Simulation summary

r2SCAN gives Y on Zn's site in ZnInGaO4 (R3m) a nearest-neighbour Y–O distance, charge state +1 of 2.12 Å and a displacement of Y from the lattice site in charge state +1 of 0.01 Å.